Simulation summary

Ir2Mo in Cmcm; r²SCAN; Vzz(Mo) -2.89 ×10²¹ V/m²; η of the EFG at Mo 0.90; Mo NQCC (absolute value) 1.54 MHz; maximum molybdenum nuclear quadrupole resonance (NQR) frequency 0.413 MHz
Al3La3RuSi2 in P-62m; r²SCAN (remark: metallic, and in good metals electrons carry most of the heat); Pugh's ratio B/G 1.72; longitudinal sound velocity 5.02 km/s; vt 2.87 km/s; average elastic wave velocity vm 3.19 km/s; Debye temperature (ΘD) 338 K; minimum lattice thermal conductivity κ_min 0.76 W/mK
ScP2Se6 in R3; r²SCAN+rVV10; mean Bader charge on scandium atoms 1.78 e; mean Bader charge on phosphorus atoms 0.42 e; mean Bader charge on selenium atoms -0.44 e
O8P2RaW in C2/m; HSE; calculated minimum direct band gap 1.75 eV
HfNiRhSc in F-43m; r²SCAN; formation energy from the elements -0.69 eV per atom
NiO6PoRa2 in R-3m; r²SCAN+U; Ni 3d orbital occupancy per atom 8.2; centroid of the occupied Ni 3d PDOS (E_VBM = 0) -2.81 eV; Po 6p orbital occupancy per atom 1.3; centroid of the occupied Po 6p PDOS (E_VBM = 0) -4.75 eV; O 2p orbital occupancy per atom 5.2; centroid of the occupied O 2p PDOS (E_VBM = 0) -1.94 eV
AgH2PSe4 in P1; r²SCAN; convex hull distance ΔE_hull 27 meV/atom; atomisation energy per atom 2.69 eV per atom; volumetric mass density 4.02 g cm⁻³
B2H2In2Na2O18P4 in P2_1/c; r²SCAN; In NQCC (absolute value) 53.2 MHz; maximum indium nuclear quadrupole resonance (NQR) frequency 8.38 MHz; Vzz(H) 4.04 ×10²¹ V/m²; η of the EFG at H 0.11; H NQCC (absolute value) 0.279 MHz; maximum hydrogen nuclear quadrupole resonance (NQR) frequency 0.217 MHz